Formula, Space group, Case, Method, Remark, Result, experiment
intermetallic Ni3In2Bi, P-6m2, -, SevenNet-0 (machine-learned potential), -, formation energy -0.1 eV/atom, -
intermetallic Ti3Al2, R-3m, -, HSE06, doubtful, net magnetic moment 0.3 μB/atom, -
6R-I2Pb, -, -, HSE06, -, calculated band gap 3.0 eV, I2Pb (P-3m1): band gap 2.3 eV
L12 AgPt3, Pm-3m, "under biaxial strain of +2.4% in the (001) plane, other dimensions fixed", HSE06, -, "density of states within about 0.2 eV of the Fermi level 0.678 states/eV per atom; mean Fermi velocity 5.261 10⁵ m/s; energy relative to the unstrained cell 23.32 meV/atom; mean in-plane stress, positive in tension 9.428 GPa", -
ordered AuInSe1.5S0.5, Pm, -, PBEsol+D3(BJ), doubtful: it relaxed to a cell whose proportions differ from the given one's by over 8%; without LO-TO splitting, highest zone-center phonon frequency 350 cm-1, -
intermetallic CaZn2AlGa, F222, -, r2SCAN, -, volume 19 Å³/atom, -
ordered BaI1.5Br0.5, P-4m2, -, PET-OMat-S+D3(BJ) (machine-learned potential), -, transverse speed of sound in a polycrystal 1.223 km/s; elastic Debye temperature 115.6 K, -
strontium calcium gold antimonide (SrCaAuSb), F-43m, uniaxial strain ε = +0.75% along [100], HSE06, -, density 6.435 g/cm³; mean distance to the nearest neighbour 3.328 Å; shortest distance from Sb to its first shell of neighbours 3.332 Å; longest distance from Sb to its first shell of neighbours 3.357 Å; mean transverse strain -0.209 %, -
intermetallic NiSn2, Pnnm, -, PBEsol, -, bulk modulus 77 GPa, -
ordered Ga0.5Al0.5N, R3m, -, RPA@r2SCAN, -, formation energy -1.1 eV/atom, -
intermetallic CaZr2Ir2, I4/mmm, "under biaxial strain of +3% in the (001) plane, other dimensions fixed", rev-vdW-DF2, -, "density of states within about 0.2 eV of the Fermi level 0.776 states/eV per atom; energy relative to the unstrained cell 31.11 meV/atom; mean in-plane stress, positive in tension 6.913 GPa", -
intermetallic OsSn, P2_13, -, HSE06, -, calculated band gap 0.6 eV, -
scandium indium nitride (Sc2InN3), P-3m1, -3.6% biaxial strain parallel to (0001), TM, -, "energy relative to the unstrained cell 48.57 meV/atom; mean in-plane stress, positive in tension -18.52 GPa", -
GaAlAs2, P21/m, -, r2SCAN, without LO-TO splitting, highest zone-center phonon frequency 363 cm-1, -
P2Sb2ScTi3, P3m1, -, r2SCAN, -, formation energy -1.1 eV/atom, -
intermetallic Ni2InSn, P6_3/mmc, -, r2SCAN, -, volume 16 Å³/atom, -